Simulation summary

## intergranular phosphorus diffusion along the Σ3(112)[1-10] symmetrical tilt boundary in fcc rhodium
PBEsol results
remark: the same calculation in r2SCAN missed its lab check
segregation energy from its most stable site in bulk Rh (negative if bound): -1.27 eV